Computed values

We ran LAK with a full core hole on r²SCAN geometries on an O atom (neighbours Ga at 1.84 Å (which has 4 O), Ga at 1.88 Å (3 O), In at 2.07 Å (5 O); 2.97 Å from the defect) at an O vacancy (charge 0; the missing O was bonded to 1 In, 1 Ga and 1 Zn; nearest metals Ga at 1.5 Å, Zn at 1.7 Å, In at 2.3 Å, Zn at 3.0 Å and Zn at 3.2 Å) in amorphous InGaZnO4 with a low mass density of 5.24 g cm⁻³ (1 eV broadening, energy scale calibrated to ZnO's measured peak) (remark: such values missed their lab check; a learned potential made the glass; the structure isn't a minimum in HSE06) and found that its leading-edge position of the O K-edge XAS at σ_abs = 0.25 Mb is 532.09 eV, its O K-edge XAS centroid (528–548 eV) is 538.71 eV, its X-ray absorption peak energy Ep (O K edge, 1st of 3 peaks) is 534.5 eV, its absorption peak position E_peak at the O K edge (peak 2 of 3) is 537.6 eV and its E_peak (O K-edge absorption, peak 3 of 3) is 543.2 eV.
We ran LAK with a full core hole on r²SCAN geometries on an O atom (neighbours Ga at 1.86 Å (which has 4 O), Ga at 1.87 Å (4 O), Ga at 1.92 Å (4 O); 2.07 Å from the defect) at an O vacancy (charge +2; the missing O was bonded to 3 Ga; nearest metals Ga at 2.1 Å, Ga at 2.2 Å, Ga at 3.0 Å, Ga at 3.1 Å and Ga at 3.3 Å) in amorphous form of Ga2O3 (1 eV broadening, energy scale calibrated to ZnO's measured peak) (remark: such values missed their lab check; a learned potential made the glass) and found that its leading-edge position of the O K-edge XAS at σ_abs = 0.25 Mb is 532.85 eV, its O K-edge XAS centroid (528–548 eV) is 538.66 eV, its X-ray absorption peak energy Ep (O K edge, 1st of 2 peaks) is 533.9 eV and its absorption peak position E_peak at the O K edge (peak 2 of 2) is 536.9 eV.
When an O atom (neighbours Ga at 1.81 Å (which has 4 O), Ga at 1.88 Å (5 O), In at 2.14 Å (6 O)) in a-InGaO (In:Ga = 1:2) (defect-free, quenched sample 6, 1 eV broadening, energy scale calibrated to ZnO's measured peak) is calculated with r²SCAN with a full core hole (remark: such values missed their lab check; a learned potential made the glass), the leading-edge position of the O K-edge XAS at σ_abs = 0.25 Mb is 532.46 eV, the O K-edge XAS centroid (528–548 eV) is 539.08 eV, the X-ray absorption peak energy Ep (O K edge, 1st of 3 peaks) is 534.2 eV, the absorption peak position E_peak at the O K edge (peak 2 of 3) is 536.4 eV and the E_peak (O K-edge absorption, peak 3 of 3) is 539.5 eV.
We ran r²SCAN with a full core hole on an O atom (neighbours Zn at 1.98 Å (which has 4 O), Zn at 2.02 Å (5 O), Ga at 2.03 Å (5 O), In at 2.07 Å (4 O)) in amorphous In-Ga-Zn oxide (In:Ga:Zn = 1:3:2) (defect-free, quenched sample 7, 1 eV broadening, energy scale calibrated to ZnO's measured peak) (remark: such values missed their lab check; a learned potential made the glass) and found that its leading-edge position of the O K-edge XAS at σ_abs = 0.25 Mb is 532.09 eV, its O K-edge XAS centroid (528–548 eV) is 538.85 eV, its X-ray absorption peak energy Ep (O K edge, 1st of 4 peaks) is 535.1 eV, its absorption peak position E_peak at the O K edge (peak 2 of 4) is 538.3 eV, its E_peak (O K-edge absorption, peak 3 of 4) is 540.0 eV and its 4th peak energy in O K-XANES (of 4 peaks) is 543.5 eV.
When an O atom (neighbours In at 2.05 Å (which has 6 O), In at 2.08 Å (6 O), In at 2.15 Å (6 O)) in a-InGaO (In:Ga = 2:1) (defect-free, quenched sample 6, 1 eV broadening, energy scale calibrated to ZnO's measured peak) is calculated with r²SCAN with half a core hole (remark: such values missed their lab check; a learned potential made the glass), the leading-edge position of the O K-edge XAS at σ_abs = 0.25 Mb is 531.43 eV, the O K-edge XAS centroid (528–548 eV) is 538.40 eV, the X-ray absorption peak energy Ep (O K edge, 1st of 3 peaks) is 533.8 eV, the absorption peak position E_peak at the O K edge (peak 2 of 3) is 536.2 eV and the E_peak (O K-edge absorption, peak 3 of 3) is 539.0 eV.
When a random O atom in amorphous InGaZnO_x (In/Ga/Zn molar ratio 1/1/4) (defect-free) is calculated with r²SCAN with half a core hole (remark: such values missed their lab check; a learned potential made the glass), the O K-edge absorption onset averaged over the 3 sites bonded to 2 In and 2 Zn (0.25 Mb threshold, 1 eV broadening, calibrated to the measured ZnO peak) is 531.43 eV, the mean O K-edge absorption onset over the 3 sites bonded to 1 In, 2 Ga and 1 Zn (cross-section threshold 0.25 Mb, 1 eV broadening, calibrated to the measured ZnO peak) is 532.30 eV, the mean O K-edge absorption onset over the 6 sites bonded to 1 In, 1 Ga and 1 Zn (cross-section threshold 0.25 Mb, 1 eV broadening, calibrated to the measured ZnO peak) is 531.82 eV and the mean O K-edge absorption onset over the 4 sites bonded to 1 In, 1 Ga and 2 Zn (cross-section threshold 0.25 Mb, 1 eV broadening, calibrated to the measured ZnO peak) is 531.97 eV.
When an O atom (of a hydroxyl; neighbours Zn at 2.10 Å (which has 4 O), In at 2.24 Å (6 O), In at 2.30 Å (6 O); H at 0.984 Å; 0.98 Å from the defect) at interstitial H (charge +1; as a hydroxyl; nearest metals Zn at 2.4 Å, Zn at 2.4 Å, In at 2.5 Å, In at 2.6 Å and In at 2.7 Å) in amorphous In-Ga-Zn oxide (In:Ga:Zn = 2:1:3) (1 eV broadening, energy scale calibrated to ZnO's measured peak) is calculated with LAK with a full core hole on r²SCAN geometries (remark: such values missed their lab check; a learned potential made the glass), the leading-edge position of the O K-edge XAS at σ_abs = 0.25 Mb is 533.66 eV, the O K-edge XAS centroid (528–548 eV) is 539.20 eV, the X-ray absorption peak energy Ep (O K edge, 1st of 2 peaks) is 536.6 eV and the absorption peak position E_peak at the O K edge (peak 2 of 2) is 538.1 eV.
We ran r²SCAN with a full core hole on an O atom (neighbours Ga at 1.79 Å (which has 4 O), Ga at 1.83 Å (4 O), Zn at 2.12 Å (5 O)) in a-GaZnO (Ga:Zn = 1:5) (defect-free, quenched sample 5, 1 eV broadening, energy scale calibrated to ZnO's measured peak) (remark: such values missed their lab check; a learned potential made the glass) and found that its leading-edge position of the O K-edge XAS at σ_abs = 0.25 Mb is 532.23 eV, its O K-edge XAS centroid (528–548 eV) is 538.93 eV, its X-ray absorption peak energy Ep (O K edge, 1st of 3 peaks) is 534.5 eV, its absorption peak position E_peak at the O K edge (peak 2 of 3) is 538.0 eV and its E_peak (O K-edge absorption, peak 3 of 3) is 546.1 eV.
When an O atom (neighbours In at 2.13 Å (which has 5 O), In at 2.29 Å (5 O), In at 2.32 Å (6 O), In at 2.33 Å (5 O); 2.4 Å from the defect) at an O vacancy (charge 0; the missing O was bonded to 3 In; nearest metals In at 1.9 Å, In at 1.9 Å, In at 2.5 Å, In at 3.0 Å and Ga at 3.4 Å) in amorphous In-Ga-Zn oxide (In:Ga:Zn = 3:2:1) (1 eV broadening, energy scale calibrated to ZnO's measured peak) is calculated with LAK with a full core hole on r²SCAN geometries (remark: such values missed their lab check; a learned potential made the glass), the leading-edge position of the O K-edge XAS at σ_abs = 0.25 Mb is 531.00 eV, the O K-edge XAS centroid (528–548 eV) is 537.97 eV, the X-ray absorption peak energy Ep (O K edge, 1st of 4 peaks) is 532.3 eV, the absorption peak position E_peak at the O K edge (peak 2 of 4) is 535.2 eV, the E_peak (O K-edge absorption, peak 3 of 4) is 537.9 eV and the 4th peak energy in O K-XANES (of 4 peaks) is 541.1 eV.
We ran LAK with a full core hole on r²SCAN geometries on an O atom (neighbours Ga at 1.90 Å (which has 4 O), Ga at 1.99 Å (5 O), In at 2.14 Å (6 O), In at 2.60 Å (5 O); 2.51 Å from the defect) at an O vacancy (charge 0; the missing O was bonded to 1 In and 2 Ga; nearest metals Ga at 1.3 Å, In at 1.9 Å, Ga at 2.0 Å, Zn at 3.3 Å and Ga at 3.4 Å) in amorphous InGaZnO_x (In/Ga/Zn molar ratio 1/4/1) (1 eV broadening, energy scale calibrated to ZnO's measured peak) (remark: such values missed their lab check; a learned potential made the glass) and found that its leading-edge position of the O K-edge XAS at σ_abs = 0.25 Mb is 531.53 eV, its O K-edge XAS centroid (528–548 eV) is 538.67 eV, its X-ray absorption peak energy Ep (O K edge, 1st of 4 peaks) is 533.6 eV, its absorption peak position E_peak at the O K edge (peak 2 of 4) is 537.6 eV, its E_peak (O K-edge absorption, peak 3 of 4) is 539.7 eV and its 4th peak energy in O K-XANES (of 4 peaks) is 542.4 eV.
When an O atom (neighbours Ga at 1.84 Å (which has 4 O), Ga at 1.87 Å (4 O), Zn at 1.93 Å (4 O)) in amorphous Ga-Zn oxide (Ga:Zn = 2:1) (defect-free, quenched sample 5, 1 eV broadening, energy scale calibrated to ZnO's measured peak) is calculated with r²SCAN with a full core hole (remark: such values missed their lab check; a learned potential made the glass), the leading-edge position of the O K-edge XAS at σ_abs = 0.25 Mb is 532.64 eV, the O K-edge XAS centroid (528–548 eV) is 538.84 eV, the X-ray absorption peak energy Ep (O K edge, 1st of 2 peaks) is 534.1 eV and the absorption peak position E_peak at the O K edge (peak 2 of 2) is 538.0 eV.
We ran LAK with a full core hole on r²SCAN geometries on an O atom (neighbours Ga at 1.81 Å (which has 4 O), Ga at 1.82 Å (4 O), Zn at 2.03 Å (5 O)) in amorphous Ga-Zn oxide (Ga:Zn = 1:1) (defect-free, quenched sample 5, 1 eV broadening, energy scale calibrated to ZnO's measured peak) (remark: such values missed their lab check; a learned potential made the glass) and found that its leading-edge position of the O K-edge XAS at σ_abs = 0.25 Mb is 532.67 eV, its O K-edge XAS centroid (528–548 eV) is 538.93 eV and its O K-edge NEXAFS peak energy (sole peak) is 536.4 eV.